Calculated properties

Li2HCl (R-3m) | GGA-PBEsol | calculated band gap 3.88 eV
BaTi2ZrO6 (P4/mmm) | LAK | calculated band gap 0.00 eV